Calculated properties

crystal	space group	case	method	remark	result
an isolated pair of neutral Ti and Zn atoms	-	lowest electronic state found, classical scattering by the repulsive part of the potential, by centre-of-mass energy	scalar-relativistic ωB97M-V	not checked against measurements	momentum-transfer cross section at 100 eV 3.45 Å²; momentum-transfer cross section at 300 eV 2.04 Å²; momentum-transfer cross section at 1000 eV 1.05 Å²; momentum-transfer cross section at 3000 eV 0.544 Å²
the gas-phase dissociation SiOF2⁺ → SiF2⁺ + O	-	-	ωB97M-V//ωB97X-D3(BJ)	not checked against measurements	ΔE_diss(0 K) 4.34 eV
an 8-layer stack of H-MoTe2 in AbA BcB CaC AbA BcB CaC AbA BcB stacking	-	sites lettered from the bottom, anions in capitals	r²SCAN+rVV10	not checked against measurements	mean on-site electrostatic potential of layer 8 with respect to that of layer 7 (layers labeled from the bottom) -56.5 mV; number of electrons transferred per unit area from layer 7 to layer 8 above it 1.62 ×10¹² cm⁻²
elementary step SiH₄(ads) + Br(ads) → SiH₃(ads) + HBr(ads) on the Si-terminated (101̄2) surface of TaSi₂	-	-	harmonic transition-state theory on RPBE//rev-vdW-DF2	only an estimate, as no saddle converged	base-10 logarithm of the per-site forward rate constant in s⁻¹ at 200 °C and unit coverages -1.7; base-10 logarithm of the per-site forward rate constant in s⁻¹ at 300 °C and unit coverages 1.0; base-10 logarithm of the per-site forward rate constant in s⁻¹ at 400 °C and unit coverages 3.0; log10 of the reverse rate coefficient in s⁻¹ per surface site at 300 °C, for unit coverages of the reacting species 7.2
t-HfO₂ (110) slab in vacuum (P42/nmc, 6 cation layers)	-	indexing cell 3.6 × 3.6 × 5.2 Å, biaxial strain: -3%, adsorbates: none	LDA on r²SCAN+rVV10 geometries	not checked against measurements; it may have no barrier to the lower form; only metastable	surface energy σ (mean of both faces, relative to the equally strained crystal) 2.07 J/m²; energy relative to the unstrained bulk monoclinic (P21/c) phase 676.7 meV per cation; vacuum-level difference ΔE_vac between the two sides (absolute value) 0.00 eV
reaction 4 Zn(C2H5)2(g) + 2 MoOCl3(g) → Mo(s) + MoO2Cl2(g) + 4 Zn(C2H5)Cl(g) + 4 C2H4(g) + 2 H2(g)	-	-	ωB97M(2) with measured sublimation enthalpies	the same calculation in ωB97M-V missed its lab check	Δ_rH(298 K) -1.29 eV
alpha-Al2O3	R-3c	vacancy of O next to a vacancy of O, charge +1, spin 1/2, about Ci symmetry, nucleus: Al with 5 O at 1.84 to 1.95 Å, with the most spin, mean of 2 alike	DD-PBE0 on HSE06 geometries	-	²⁷Al C_Q 7.04 MHz; net unpaired spin inside the atomic Voronoi polyhedron 0.174 electrons
silicon carbide	P6₃mc	Si-site vacancy at the core of the C-core basal 90° partial (Shockley type), 4H polytype, Burgers vector 1/3⟨1-100⟩, line along ⟨11-20⟩, glide plane (0001), core structure: glide set, with the double-period reconstruction, one defect per 12.3 Å of line	r²SCAN	this method missed its lab check in Si; a neighbour fills the vacancy at the core or in the bulk	segregation energy from the bulk (charge state +1) to the dislocation core (charge state 0), Fermi level at mid-gap, sign chosen so that positive means attraction 2.79 eV; defect–dislocation interaction energy at defect charge q = +2, with attraction counted as positive 2.38 eV; defect–dislocation interaction energy at defect charge q = +1, with attraction counted as positive 2.47 eV; defect–dislocation interaction energy at defect charge q = 0, with attraction counted as positive 3.22 eV; defect–dislocation interaction energy at defect charge q = -1, with attraction counted as positive 2.75 eV; defect–dislocation interaction energy at defect charge q = -2, with attraction counted as positive 2.63 eV
low-density a-InGaZnO₄ (ρ = 4.75 g/cm³)	-	Ga atom (bonded to 4 O; 3.20 Å from the defect) at an O vacancy holding two H (charge 0; as two H on metals; the missing O was bonded to 2 In, 1 Ga and 1 Zn; nearest metals Zn at 2.0 Å, Ga at 2.4 Å, In at 2.5 Å, In at 2.5 Å and Ga at 3.3 Å)	LAK on r²SCAN geometries	such values missed their lab check; a learned potential made the glass	⁷¹Ga quadrupolar coupling constant C_Q -18.9 MHz
3C-SiC (F-43m) with Al on 0.926% of the Si sites (4.5×10²⁰ cm⁻³)	-	periodic array of neutral dopants, at the undoped r2SCAN lattice, no spin-orbit coupling	r²SCAN	not checked against measurements	Fermi level penetration into the valence band (rigid bands of the pure host, same hole density) 0.066 eV; N(E_F) of the undoped host with rigid bands at the same hole concentration 9.5e+21 per eV per cm³
W(110) (clean surface)	-	reaction HfCp(NMe2)3 → C11H22HfN3* + H* (by C-H scission; HfCp(NMe2)3 = (cyclopentadienyl)tris(dimethylamido)hafnium) at a full inhibitor layer of butanethiol (bound by BuSH → C4H9* + S* + ½ H2; 2.7 per nm²), less one molecule per cell,, 1.48 nm² periodic slab, gas held at 10 Pa	transition-state theory on r²SCAN+rVV10	not checked against measurements; an unconfirmed saddle; assumes that the H is carried off; with estimated vibrations	log10(r_net / s⁻¹) per site at 150 °C, competing reactions neglected 4.1; log10(r_net / s⁻¹) per site at 250 °C, competing reactions neglected 2.8; log10(r_net / s⁻¹) per site at 350 °C, competing reactions neglected 1.2
gallium	Cmcm	-	RPBE	not checked against measurements; the lattice has imaginary phonons at 295 K in one or more functionals	Sharvin conductance per unit area through the (001) plane 1.17 ×10¹⁵ S/m²; Sharvin conductance per unit area through the (100) plane 0.948 ×10¹⁵ S/m²; Sharvin conductance per unit area through the (010) plane 1.01 ×10¹⁵ S/m²; Sharvin conductance per unit area through the (110) plane 0.967 ×10¹⁵ S/m²; Sharvin conductance per unit area through the (101) plane 1.09 ×10¹⁵ S/m²; Sharvin conductance per unit area through the (011) plane 1.13 ×10¹⁵ S/m²
low quartz (silica)	-	aluminum-hydrogen pair (Al_Si–Hᵢ), charge +1, spin 1/2, about C1 symmetry, nucleus: Al with 4 O at 1.66 to 1.83 Å, part of the defect, 1.76 Å from the atom with the most spin	PBEsol on HSE06 geometries	HSE06, which gave the structure, may spread the hole too far; the isotropic part lacks core polarization	²⁷Al isotropic hyperfine coupling constant -19.2 MHz; axial part b of the aluminum-27 hyperfine interaction (A∥ = A_iso + 2b) 0.54 MHz
dissociative electron ionisation of an isolated BH₃(PH₃) molecule giving neutral BH₂(PH₃), H⁺ and 2 outgoing electrons	-	-	r²SCAN-D4//ωB97X-D3(BJ)	not checked against measurements	thermodynamic threshold (T = 0 K) 17.31 eV
the gas-phase dissociation GeH3(OSiMe3)⁻ → GeH2(OSiMe3) + H⁻	-	-	ωB97M-V//ωB97X-D3(BJ)	not checked against measurements; the ion is at best metastable	ΔE_diss(0 K) 2.23 eV
β-phase Si₃N₄(0001) with surface group densities of 6.0 nm⁻² (NH₂) and 6.0 nm⁻² (NH)	-	reaction N-Hf(NH2)(NEtMe)2* + NH3 → N-Hf(NH2)2(NEtMe)* + HNEtMe (co-reactant's ligand exchange; following N-H* + Hf(NEtMe)4 → N-Hf(NEtMe)3* + HNEtMe and then N-Hf(NEtMe)3* + NH3 → N-Hf(NH2)(NEtMe)2* + HNEtMe; the grafted Hf is bonded to one NH and one NH2 of the surface), lateral cell area of 1.50 nm²	ωB97M-V//r²SCAN+rVV10	r2SCAN+rVV10 missed its lab check on barriers	activation barrier from the adsorbed state 1.02 eV; E_TS relative to separated reactants 0.46 eV; ΔE‡_rev (adsorbed products) 0.56 eV; overall activation energy, largest rise from any state to a later one, with desorption included 1.07 eV
hydrogen interstitial in a-In₂O₃	-	-	HISS	a learned potential made the glass; the activation energy is too high, to judge by measurements	σ_Em,LR over samples, from the deepest site, q = +1 0.14 eV
polar orthorhombic (Pca21) ZrO2 with Sc on 6.25% of the cation sites and compensating vacancies on 1.56% of the O sites	-	(111) film at -2% biaxial strain, one quasi-random Zr30Sc2O63 cell	r²SCAN+rVV10	-	mass density ρ 6.005 g/cm^3; effective polar phonon frequency 317 1/cm
zinc-blende GeSi	F-43m	Cr on Si's site, ordered model, neutral, 2 unpaired electrons, 1e20 defects/cm³	r²SCAN + T-matrix and Boltzmann transport	this method missed its lab check; leaves out scattering by the defect's spin or reorientation; the real, disordered material conducts heat much less well	200 K lattice thermal conductivity 70.0 W/(m K); 400 K lattice thermal conductivity 41.0 W/(m K); 600 K lattice thermal conductivity 30.7 W/(m K)
dissociation of NH₂OH into H⁺ and NH₂O⁻ in aqueous solution	-	ligand, in any protonation state: hydroxylamine	ωB97M-V/C-PCM//B3LYP-D4 with no outer waters and a literature proton hydration energy	the same calculation in ωB97M-V/SMD missed its lab check	−log K_a at 25 °C 28.7
Dy-substituted m-phase ZrO₂ (P21/c) with a Dy cation fraction of 12.5% and a compensating O-vacancy fraction of 3.12%	-	0 GPa, Zr₂₈Dy₄O₆₂ quasirandom supercell, single configuration	r²SCAN+rVV10	-	Bader charge of Dy (average) 2.20 e; Bader charge of Zr (average) 2.67 e; Bader charge of O (average) -1.35 e
the gas-phase dissociative electron attachment e⁻ + SnH3(CF3) → SnH2(CF3) + H⁻	-	-	PBE0-D3(BJ)//ωB97X-D3(BJ)	not checked against measurements	thermodynamic threshold (T = 0 K) 2.52 eV
gas-phase dissociative ionization e⁻ + FeCp(CO) → FeCp + CO⁺ + 2 e⁻	-	-	B2GP-PLYP-D3(BJ)//ωB97X-D3(BJ)	not checked against measurements; spin-contaminated; a ground state's spin is unsure	thermodynamic threshold (T = 0 K) 15.52 eV
gas-phase DEA reaction CrF₂ + e⁻ → CrF⁻ + F	-	-	PBE0-D3(BJ)//ωB97X-D3(BJ)	not checked against measurements	thermodynamic threshold (T = 0 K) 4.25 eV
adsorbed layer of CH₃ on Si-terminated Mo₅Si₃(110)	-	lateral cell area: 1.01 nm²	rev-vdW-DF2	-	work function for an areal density of 7.0 adsorbates per nm² 3.82 eV; average Bader charge per adsorbate at a coverage of 7.0 nm⁻² -0.54 e; work function for an areal density of 9.0 adsorbates per nm² 3.76 eV; average Bader charge per adsorbate at a coverage of 9.0 nm⁻² -0.56 e; work function for an areal density of 9.9 adsorbates per nm² 3.74 eV; average Bader charge per adsorbate at a coverage of 9.9 nm⁻² -0.57 e
the reaction HCO* → CO* + H* on Mo/Si-terminated tetragonal MoSi2(110)	-	-	rev-vdW-DF2	this method missed its lab check	activation energy (E_a) relative to the adsorbed reactant state 1.04 eV
gaseous ZnEt(NMe2)	-	name: (dimethylamido)(ethyl)zinc	ωB97M-V//ωB97X-D3(BJ)	not checked against measurements; a structure keeps a stray imaginary mode	adiabatic ionisation energy 7.27 eV
two-atom system of uncharged Cd and I in free space	-	lowest-energy electronic solution found, vs. two non-interacting atoms	scalar-relativistic Hartree-Fock	not checked against measurements	energy relative to the separated atoms at R = 0.8 Å 733.3 eV; energy relative to the separated atoms at R = 0.9 Å 472.0 eV; energy relative to the separated atoms at R = 1 Å 300.4 eV; energy relative to the separated atoms at R = 1.1 Å 191.6 eV; energy relative to the separated atoms at R = 1.2 Å 123.6 eV; energy relative to the separated atoms at R = 1.3 Å 80.95 eV
monoclinic ZrO₂(010) sandwiched between TiN(001) electrodes with an excess of 5.5 O atoms/nm²	-	Zr atom (bonded to 8 O at 2.08 to 2.51 Å; 2.1 Å from the defect's centre; 3.1 Å into the monoclinic ZrO2(010) from the electrode's outer plane) at an O vacancy (2.0 Å into the monoclinic ZrO2(010) from the electrode's outer plane) in a stack	r²SCAN	one small model of the interface; includes a wider rearrangement of the stack; atoms move off their sites; the defect has rebonded away from its first site	Bader charge on Zr in the ground state 2.69 e; screening charge (electrons gained) on the core-hole atom in bands within roughly 1 eV of E_F 0.59
bare, unpassivated (100) TiN	-	O atom (bonded to C; one of 2 alike) of intact adsorbed CoCp(CO)2, at a coverage of 0.86/nm²	PBEsol ΔSCF on r²SCAN+rVV10 geometries	not checked against measurements; partly dissociated, with a bond stretched by over 18%	core-level O 1s binding-energy shift (relative to O bonded to C in gaseous CoCp(CO)2, after adding the adsorbate-free surface's work function) -3.91 eV
a single Al adatom on bare θ-TaN(0001), ending in Ta	-	-	rev-vdW-DF2	the same calculation in r2SCAN+rVV10 missed its lab check on barriers	activation energy for adatom hopping along the easiest direction 0.173 eV
the reaction cyclo[CH2CHCHCHCHCHCHCH]* → cyclo[CCHCH2CHCHCHCHCH]* + H* on Al-terminated θ-CuAl2(001)	-	-	harmonic transition-state theory on rev-vdW-DF2	this method missed its lab check on barriers; the surface itself rearranges	200 °C forward rate constant, log10(k/s⁻¹) -2.4; 300 °C forward rate constant, log10(k/s⁻¹) 0.3; 400 °C forward rate constant, log10(k/s⁻¹) 2.1; log10 of the reverse rate coefficient in s⁻¹ per surface site at 300 °C, for unit coverages of the reacting species 2.4